Calculated properties

Task: estimate the RPBE on r2SCAN+rVV10 geometries result for one Re atom on free-standing monolayer 1H-MoSe2 with one Se vacancy in the upper face (remark: the same calculation in r2SCAN+rVV10 missed its lab check; the top is a crossing of two electronic states).
Answer: energy relative to the free atom (at the transition state for passing through) -0.49 eV and energy relative to an adatom on the pristine sheet (at the transition state for passing through) 0.08 eV

Q: What does HSE06-D3(BJ) on r2SCAN+rVV10 geometries give for single Cl atom on free-standing 1L h-BN with a single B vacancy rimmed by 3 substitutional O atoms (remark: r2SCAN+rVV10 missed the one such barrier measured; bonds of the sheet break open; partly strain, at r2SCAN+rVV10's lattice constant)?
A: The energy relative to the free atom (at the transition state for passing through) is 2.91 eV, the energy relative to ½ Cl2 (at the transition state for passing through) is 4.22 eV and the energy relative to an adatom on the pristine sheet (at the transition state for passing through) is 3.40 eV.